{"compound": "Al2CTe", "space_group": "R3m", "system": "(11-20) surface, 5.4 Å film", "method": "DFT (LDA)", "calculated minimum vertical band gap [eV]": 0.182}
{"compound": "Hg2 Te3 Zn1 (010) surface", "space_group": "Imm2, No. 44", "system": "film thickness 20.6 Å", "method": "hybrid DFT (HSE06)", "EA [eV]": 4.34}
{"compound": "Ir1 Pt1 Si2 (100) surface", "space_group": "Pmn2_1, No. 31", "system": "film thickness 3.5 Å", "method": "DFT (r2SCAN)", "E_vac − EF [eV]": 4.78}
{"compound": "Al1 N3 Sc2 (001) surface", "space_group": "Immm, No. 71", "system": "film thickness 9.2 Å", "method": "DFT (LDA)", "remark": "doubtful: it includes the strain energy of another functional's geometry", "surface energy per unit area [J/m^2]": 2.97}